With r2SCAN+rVV10 with HSE06 band edges, we obtain for hexagonal Pd2Si(0001) on top of orthorhombic Sr2Sn(100) (remark: this method failed a lab check: a barrier's change between two metals on one substrate) a φ_Bn of 0.0662 eV and a φ_Bp of 0.461 eV.
Calculations on rock salt titanium nitride (partner: Zn(0001), face: (0 0 1)) with r2SCAN+rVV10 yield a r2SCAN+rVV10 work of adhesion W_ad with Zn(0001) of 1.09 J/m^2, a r2SCAN+rVV10 wetting ratio with Zn(0001) of 0.92 and a Zn(0001) interface energy σ_int from r2SCAN+rVV10 of 1.29 J/m^2.
With r2SCAN+rVV10 with HSE06 band edges, we obtain for monolayer WSSe (S side down) on In(001) (remark: this method failed a lab check: a barrier's change between two contacts, against spectra) a φ_Bn of 0.370 eV and a φ_Bp of 1.56 eV.
With r2SCAN with HSE06 band edges, we obtain for a Pb contact to GaSb(001) (remark: this method failed a lab check: a barrier's change between two contacts on one III–V crystal; this method failed a lab check: a barrier's change between two nitrides or other such compounds on Si or Ge) a φ_Bn of 0.535 eV and a φ_Bp of 0.00236 eV.
With r2SCAN+rVV10, we obtain for Pm-3n V3Sn(100) on Fm-3m TaN(100) an interface separation energy of 3.07 J/m^2, a shortest film–substrate distance of 1.98 Å and a contact potential across the interface of 0.540 eV.
Calculations on the hexagonal WC(10-10)/tetragonal BaHI(001) interface with r2SCAN+rVV10 yield a shortest film–substrate distance of 3.39 Å and an interface dipole barrier of 0.296 eV.
Calculations on P63/mmc Mo2GaC(10-10) on Fm-3m CaTe(100) with r2SCAN+rVV10 (remark: this method failed a lab check: work of separation) yield an interface separation energy of 0.574 J/m^2.
Calculations on a tetragonal Ba4As2O(001)/cubic MgS(100) heterostructure, fit 2 with r2SCAN+rVV10 with HSE06 band edges yield a VBO (Ba4As2O − MgS) of 1.75 eV and a CBO (Ba4As2O − MgS) of -0.951 eV.